DFT results

* Sc4AsSbBi2 (P2/m, #10), Te_Sb center, sublattice concentration 1/4: LDA (remark: doubtful: it includes the strain energy of another functional's geometry) substitution energy -0.69 eV
* TaNb7 (I4/mmm, #139), (100) slab, 4.6 Å thick film: HSE06 (remark: doubtful) density of states within about 0.2 eV of the Fermi energy 1.087 states/eV per atom
* Cs2Au2SnS4 (Fddd, #70), neutral V_Au center, 36-site supercell: r²SCAN net μ_spin per cell 1 Bohr magnetons, largest local magnetic moment (spin contribution) 0.213 Bohr magnetons
* IrCo2Cu2Al5 (C2/m, #12), Ga_Al center (next to 3 Al, 3 Co, 3 Cu and 2 Ir), sublattice concentration 1/15: HSE06 density of states within about 0.4 eV of the Fermi energy 0.317 states/eV per atom
* AuSnBi2 (Pmmn, #59), (100) slab, 5.9 Å thick film: mBEEF (remark: doubtful) density of states within about 0.2 eV of the Fermi energy 0.525 states/eV per atom
* Fr2NaInF6 (Fm-3m, #225), (110) slab, 6.4 Å thick film: HISS theoretical energy gap 7.76 eV
* Cs5H4Br (C2/m): PBEsol atomic volume 34.3 A^3/atom
* Li2EuGeS4 (I-42m), (100) surface, 9.7 Å film: PBEsol average distance from each atom to its closest neighbor 2.353 Å, distance between the top and bottom atomic planes of the slab 9.279 Å, separation of the closest pair of atoms 2.198 Å
* Li2UBr6 (C2/m, #12), (110) slab, 11.3 Å thick film: PBEsol IP 5.04 eV
* CdGa4Bi4S (R3m, #160): PBEsol atomic volume 30.3 A^3/atom
* CoCrFeO4 (Imma, #74), neutral V_Cr center, 28-site supercell: PBEsol (remark: not the ground state) density of states within about 0.4 eV of the Fermi energy 0.615 states/eV per atom, spin polarisation in the vicinity of the Fermi level -17.94 %, net μ_spin per cell 26.06 Bohr magnetons, largest local magnetic moment (spin contribution) 3.321 Bohr magnetons
* Ca3Al3Si2NbO14 (P321, #150), Ga_Al center, sublattice concentration 1/6: LDA (remark: doubtful: it includes the strain energy of another functional's geometry) substitution energy 3.12 eV
* Ta6RhPt5 (Immm, #71): PBEsol (remark: without LO-TO splitting) highest optical phonon frequency at Γ 208 cm^-1
* Ca2IrInN (P4/mmm), Pt substituting for Ir, 1 in 6: LDA density of states within about 0.4 eV of the Fermi energy 0.471 states/eV per atom
* K2SiP2 (Ibam, #72): revTPSS E_form -0.54 eV per atom
* RhAu3Cu4 (C2/m, #12): r²SCAN unit-cell parameter a 5.698 Å, lattice parameter b 5.696 Å, lattice parameter c 7.472 Å, calculated density 14.04 g cm⁻³, average distance from each atom to its closest neighbor 2.631 Å, conventional unit cell angle β 112.4 °